Computed values

| crystal | symmetry | system | theory | remark | result |
|---|---|---|---|---|---|
| C15 TaV2 | - | lead replacing vanadium (Pb_{V}), sublattice concentration 1/16 | GGA-PBEsol | - | DOS within ~0.4 eV of EF 0.909 states/eV per atom |
| MnFe6Ga | P-6m2 | neutral He interstitial, 24-atom cell | OFR2 | doubtful | DOS within ~0.4 eV of EF 0.869 states/eV per atom; DOS spin polarization near EF 6.48 %; net spin magnetisation per cell 21.47 Bohr magnetons; maximum site-projected spin moment 3.079 Bohr magnetons |
| Mg2Ir5B2As | P4/mbm | gallium replacing boron (GaB), sublattice concentration 1/12 | r2SCAN+SOC | - | DOS within ~0.4 eV of EF 0.277 states/eV per atom |
| Sn3Ge7Si2 | C2 | - | SCAN | - | DOS within ~0.4 eV of EF 0.060 states/eV per atom |